First-principles data

Within DFT-r2SCAN, Si-site Pt complexed with H in the vicinity of the Si(001)–Si₄O₅N₂ interface (depth in Si = 3.4 Å, relative to interface 1) (remark: one site in one model; not checked against measurements) is found to have a binding energy (positive if bound) relative to interstitial H 5.5 Å into the Si (Fermi level at the VBM of Si) of 0.95 eV, a binding energy (positive if bound) relative to interstitial H 5.5 Å into the Si (Fermi level at mid-gap of Si) of 1.25 eV and a binding energy (positive if bound) relative to interstitial H 5.5 Å into the Si (Fermi level at the CBM of Si) of 1.52 eV.